PbSn4STe4 (space group I4/mmm, #139) by AM05 → calculated E_g 0.00 eV
anti-Th3P4-type Y4Sb3, In atom occupying a Sb lattice site, 1/12 substitution by DFT-r2SCAN → DOS within ~0.4 eV of E_F 0.851 states/eV per atom
SrOsO3 (space group C2/m, #12), (001) surface plane, 12.3 Å thick layer by DFT-PBEsol (remark: doubtful: the gap is so narrow that the bands may be crossed or inverted) → calculated direct band gap 0.131 eV
Cs4RhO4 (space group I4/m), (100) surface, 8.6 Å film by MACE-MPA-0 (machine-learned potential) (remark: not the ground state) → surface energy σ 0.29 J m⁻²
Hf9TiN4 (space group P1, #1), far configuration by DFT-r2SCAN → DOS within ~0.4 eV of E_F 0.529 states/eV per atom, pair binding energy (negative = bound) -0.026 eV
Pb4AsI5 (space group C2/m, #12) by BLYP → min. optical phonon freq. at Γ (imag. as negative) -37.09 cm⁻¹
CdGeN2 (space group I-42d, #122), (110) surface plane, 5.2 Å thick layer by DFT-PBEsol → surface energy σ 1.59 J m⁻²
TaMoRh3Co3 (space group P-6m2, #187), neutral Rh-on-Co antisite, 24-atom supercell by DFT-r2SCAN → DOS within ~0.4 eV of E_F 0.640 states/eV per atom, degree of spin polarisation around E_F -22.52 %, highest spin moment of any atom 1.432 μ_B